orthorhombic La2Co3 intermetallic (Cmce, No. 64), +2% equibiaxial strain in (001), other strain components zero; PET-OMat-S (machine-learned potential); E_strained − E_unstrained: 6.183 meV/atom; mean in-plane stress (negative in compression): 2.452 GPa
tetragonal titanium monoaluminide (P4/nmm, No. 129), under uniaxial strain of +1% in the [110] direction; DFT (PBEsol); mean transverse strain ε_trans: -0.372 %
rhombohedral strontium zirconium nitride SrZrN2 (R-3m, No. 166); PET-OMat-S (machine-learned potential); volume per atom: 14.7 A^3/atom
rhombohedral InGaNAs (R3m, No. 160), (0001) biaxial strain, ε = +1.2%; DFT (PBE); computed bandgap energy: 0.00 eV
wurtzite AlSb (P63mc), -2.25% uniaxial strain along [0001], other dimensions held; GW (G0W0 from PBE); computed bandgap energy: 1.41 eV; vs measured: unstrained AlSb (F-43m): band gap = 1.62 eV (300 K)
KO3Br (R3m); DFT (PBEsol); effective mass of electrons: 0.64 m_e
alpha-molybdenum monoboride, under uniaxial strain of +1% in the [100] direction; DFT (PBEsol); DOS near EF (about ±0.2 eV): 0.337 states/eV per atom; E_strained − E_unstrained: 1.466 meV/atom; uniaxial stress (tension positive): 4.602 GPa
Bh CoPt (P-6m2, No. 187), using the CoAg cell parameters; LAK; magnetic moment per atom: 1.13 μB/atom; vs measured: unstrained CoPt (CuAu type, P4/mmm): saturation moment per atom = 1 μB (0 K, ordered state)
rhombohedral SnSi6C7 (R3m, No. 160); DFT (PBEsol); hole effective mass mh* harmonically averaged over directions: 0.567 m_e
trigonal Si6Ge5Sn (P3m1, No. 156), under uniaxial strain of -1% in the [0001] direction; DFT (PBEsol); DOS near EF (about ±0.4 eV): 0.078 states/eV per atom; E_strained − E_unstrained: 1.040 meV/atom; uniaxial stress (tension positive): -1.487 GPa
vacancy-ordered double perovskite Rb2SeBr6 (Fm-3m, No. 225); DFT (PBE); isotropic Poisson ratio (VRH): 0.277; longitudinal acoustic velocity (polycrystalline average): 2.061 km/s; transverse acoustic velocity vT in polycrystalline form: 1.145 km/s; elastic Debye temperature θD: 115.5 K
tetragonal SrMg2 intermetallic (I4/mmm, No. 139); r2SCAN meta-GGA; DOS near EF (about ±0.4 eV): 0.623 states/eV per atom
AlGaSb2 (P4/mmm); r2SCAN meta-GGA; E_f: 0.05 eV/atom
tungsten(IV) selenide, 2D sheet, isotropic in-plane strain of +1%; GFN1-xTB (tight binding) (remark: without LO-TO splitting); top zone-centre optical mode: 306 cm⁻¹
rhombohedral Mg4TeSe3 (R3m, No. 160), -3% equibiaxial strain in (0001), other strain components zero; DFT (PBE); effective mass of electrons: 0.19 m_e
cubic barium tantalum oxide BaTaO3 (Pm-3m, No. 221), using the BaCeO3 cell parameters; DFT (PBEsol); DOS near EF (about ±0.2 eV): 0.334 states/eV per atom
cubic strontium hafnium iron oxide Sr2HfFeO6 (Fm-3m, No. 225), +1.6% equibiaxial strain in (001), other strain components zero; DFT (PBEsol); magnetic moment per atom: 0.20 μB/atom
monoclinic Nb2WCN2 (Pm, No. 6); WC; DOS near EF (about ±0.2 eV): 0.192 states/eV per atom
tetragonal Re2AuGa intermetallic (P4/mmm, No. 123); r2SCAN meta-GGA; E_f: 0.51 eV/atom
AlGaMgO4 (R3m), +1.2% biaxial strain in the (11-20) plane; DFT (PBEsol); E_strained − E_unstrained: 2.035 meV/atom; mean in-plane stress (negative in compression): 2.812 GPa
cubic yttrium holmium nitride YHo3N4 (Pm-3m, No. 221); SevenNet-l3i5 (machine-learned potential); E_f: -1.77 eV/atom
cubic NbAg intermetallic (Pm-3m, No. 221); LDA (VWN); DOS near EF (about ±0.2 eV): 0.885 states/eV per atom; average electron speed at the Fermi level: 3.680 10⁵ m/s
monoclinic Ta2WCN2 (Pm, No. 6); DFT (PBE); ρ_calc: 14.16 g/cc; average nearest-neighbor distance: 2.086 Å; unit cell dimension a: 5.184 Å; b-axis lattice constant: 2.898 Å; lattice constant c: 5.252 Å; angle between the a and c axes of the conventional cell: 119.5 deg
anatase-type ZrO2 (I41/amd); rSCAN (remark: doubtful: it includes the strain energy of another functional's geometry); E − E(P42/nmc): 21.89 meV/atom